First-principles data

Within ωB97M-V//PBE0-D3(BJ), the gas-phase reaction Zr(NMe2)3(O2CH) → ZrH(NMe2)3 + CO2 (remark: not checked against measurements) is found to have a ΔH(298 K) of reaction of 183.7 kJ/mol, a ΔrG (298 K, 1 bar) of 142 kJ/mol, a ΔrG (500 K, 1 bar) of 111 kJ/mol and a ΔrG (700 K, 1 bar) of 81 kJ/mol.

the gas-phase reaction V(OEt)4 → V(OH)(OEt)3 + C2H4 was studied in ωB97M(2)//PBE0-D3(BJ) (remark: not checked against measurements), where its ΔH(298 K) of reaction equals 69.9 kJ/mol.

the gas-phase reaction Al(CH3CH(CH3)O)Cl2 → Al(CH3)Cl2 + CH3CHO was studied in CCSD(T)//PBE0-D3(BJ) (remark: not checked against measurements), where its enthalpy change for the reaction at 298 K equals 162.5 kJ/mol.

Within r2SCAN-D4//ωB97X-D3(BJ), the gas-phase abstraction pathway from SiCl₄ + H to SiCl₃ + HCl is found to have a molar reaction enthalpy ΔrH at T = 298 K of 17.1 kJ/mol.

the gas-phase reaction Pt(iPr-amd)2 + H2O → Pt(OH)(iPr-amd) + HiPr-amd (iPr-amd: N,N'-diisopropylacetamidinato) was studied in ωB97M-V//PBE0-D3(BJ) (remark: not checked against measurements), where its ΔH(298 K) of reaction equals 133.8 kJ/mol, its ΔrG (298 K, 1 bar) equals 112 kJ/mol, its ΔrG (500 K, 1 bar) equals 98 kJ/mol and its ΔrG (700 K, 1 bar) equals 84 kJ/mol.

Within ωB97M-V//ωB97X-D3(BJ), the gas-phase reaction Ru(C6H6)(chd) + Si(O)(OSiH3)3 → Ru(cyclo[CH2CHCHCHCHCH])(C6H6) + Si(OH)(OSiH3)3 (second reactant: a molecular model of a non-bridging oxygen, which is an Si-O radical; surface modeled: silica; chd: 1,3-cyclohexadiene) (remark: not checked against measurements) is found to have a molar reaction enthalpy ΔrH at T = 298 K of -154.6 kJ/mol, a reaction Gibbs energy ΔrG at 100 °C and 1 bar of -153.8 kJ/mol, a reaction Gibbs energy ΔrG at 200 °C and 1 bar of -154.2 kJ/mol, a reaction Gibbs energy ΔrG at 300 °C and 1 bar of -154.8 kJ/mol and a reaction Gibbs energy ΔrG at 400 °C and 1 bar of -155.5 kJ/mol.

Within ωB97M-V//PBE0-D3(BJ), the gas-phase reaction Nb(OEt)5 + NH3 → Nb(NH2)(OEt)4 + EtOH (remark: not checked against measurements) is found to have a ΔH(298 K) of reaction of 50.2 kJ/mol, a ΔrG (298 K, 1 bar) of 43 kJ/mol, a ΔrG (500 K, 1 bar) of 35 kJ/mol and a ΔrG (700 K, 1 bar) of 27 kJ/mol.

Within r2SCAN-D4//PBE0-D3(BJ), the gas-phase reaction CH3C(CH3)2CH3 → CH3C(CH3)CH3 + CH3 is found to have an enthalpy change for the reaction at 298 K of 320.9 kJ/mol.